First-principles data

According to r²SCAN+rVV10, Pt2TeSe4 (space group P-1) has a density of 8.67 g/cm³, an energy above competing phases of 28 meV/atom, a cohesive energy of 4.00 eV/atom and a states at Fermi level of 0.15 per eV per atom. According to DFT-r2SCAN, Sn2Au7 (space group C2/c) (no spin) has a density of 15.64 g/cm³, a cohesive energy of 3.39 eV/atom and a states at Fermi level of 0.267 per eV per atom. According to r²SCAN+rVV10, BiPd2ZrS6 (space group Pm) has a density of 5.40 g/cm³, an energy above competing phases of 74 meV/atom, a cohesive energy of 4.37 eV/atom and a states at Fermi level of 0.03 per eV per atom. At the DFT-r2SCAN level, FeW2Ti (space group Fm-3m) shows a density of 13.39 g/cm³, an energy above competing phases of 386 meV/atom, a cohesive energy of 6.07 eV/atom and a states at Fermi level of 0.90 per eV per atom. According to r²SCAN+rVV10, TaPmBr8 (space group P2/c) has a density of 4.75 g/cm³ and an energy above competing phases of 42 meV/atom. At the r²SCAN+U level, PdNiF4 (space group I4_1/a) shows a density of 5.33 g/cm³ and an energy above competing phases of 15 meV/atom. At the r²SCAN+rVV10 level, FeMnSe2I (space group C2/m) shows a density of 5.06 g/cm³, an energy above competing phases of 44 meV/atom and a cohesive energy of 3.63 eV/atom. According to DFT-r2SCAN, In2YN3 (space group Pmn2_1) has a density of 6.48 g/cm³ and a cohesive energy of 4.54 eV/atom. At the DFT-r2SCAN level, Ni2FeRe (space group C2/m) shows a density of 12.25 g/cm³, an energy above competing phases of 102 meV/atom, a cohesive energy of 5.39 eV/atom and a states at Fermi level of 0.61 per eV per atom. At the DFT-r2SCAN level, FeGa2 (space group P4/mmm) shows a density of 7.35 g/cm³, a cohesive energy of 3.54 eV/atom and a states at Fermi level of 0.27 per eV per atom. At the r²SCAN+rVV10 level, Ga3RhP2 (space group Cmc2_1) (no spin) shows a density of 5.74 g/cm³, a cohesive energy of 4.21 eV/atom and a states at Fermi level of 0.115 per eV per atom. According to DFT-r2SCAN, BaNa2SiO4 (space group P2_1/m) has a density of 3.96 g/cm³, an energy above competing phases of 21 meV/atom and a cohesive energy of 5.22 eV/atom.